wurtzite-type Al0.86Sc0.14N in bulk form, ordered alloy with zigzag chains of the rarer cation, stress-free / r2SCAN+rVV10 (remark: not checked against measurements) / edge a of its 28-atom cell 8.374 Å / edge b of its 28-atom cell 8.395 Å / edge c of its 28-atom cell 4.972 Å